Calculated properties

KNa3Ba4B24Se4 (space group C2) by HSE06 hybrid DFT → computed smallest direct gap 0.98 eV
LiBa3Cu2Se3F3 (space group Pmmn) by HSE06 hybrid DFT → formation energy -2.37 eV/atom
tetragonal Ti₂Os₄AlSb (space group P4/mmm, No. 123), (111) surface by r2SCAN meta-GGA → γ_surf 2.76 J/m^2
ZnBe2S3 (space group Imm2) by HSE06 with spin-orbit coupling where it matters, at 300 K → valence-band DOS effective mass m_d* from HSE06 1.02 m₀
rhombohedral K₃Ir₂H₉ (space group R-3c, No. 167) by r2SCAN meta-GGA → volume per atom 14.7 Å³/atom
orthorhombic AgAlSeS (space group Pna2₁, No. 33) by HSE06 hybrid DFT → computed bandgap 2.87 eV
RbAu3Ga4 (space group P4/mmm) by r2SCAN+rVV10 → mass density 9.24 g/cm^3, cohesive energy 3.28 eV/atom, D(E_F) 0.337 per eV per atom
CaNiO3 (space group P6322) by r2SCAN+U → elongation of the Wulff shape 2.12, flatness of the Wulff polyhedron 1, largest {hkl} Wulff area fraction 69 %, average surface energy γ_avg of the Wulff particle 1.04 J/m^2, E_f of a 5 nm nanoparticle -1.731 eV/atom, equilibrium morphology sphericity 0.86
Pd6In2B (space group P63mc) by GGA-PBEsol → mass density 10.93 g/cm^3, signed distance to the hull of all other phases (positive above) 18 meV per atom, D(E_F) 0.34 per eV per atom
triclinic ScNiPd₄Pt₈ (space group P-1, No. 2) by r2SCAN meta-GGA → mass density 16.38 g/cm^3, signed distance to the hull of all other phases (positive above) 67 meV per atom, cohesive energy 5.34 eV/atom, D(E_F) 1.00 per eV per atom
NaTi4SiN3 (space group Cmcm) by r2SCAN meta-GGA → net magnetization 0.03 Bohr magnetons per atom
Lu2Ge2Se5 (space group P-3m1) by r2SCAN+D4 → net magnetization 0.00 Bohr magnetons per atom
monoclinic Ba₂Sr₄C₉ (space group C2/m, No. 12), (001) surface by the study of adsorption in HSE06 (starting from r2SCAN's structures) → O adsorption energy (HSE06) 0.18 eV, S adsorption energy (HSE06) -1.73 eV, difference in adsorption energies (O minus S) at the HSE06 level 1.91 eV
triclinic OsC₂O₂I₂ (space group P-1, No. 2) by DD-r2SCANH with spin-orbit coupling → DD-r2SCANH minimum direct gap minus fundamental gap 0.14 eV
CuSc2GaO5 (space group P-6m2) by r2SCAN meta-GGA → volume per atom 11.8 Å³/atom
trigonal WO₃ (space group P31m, No. 157), (10-10) surface by r2SCAN meta-GGA (remark: may be polar) → γ_surf 2.21 J/m^2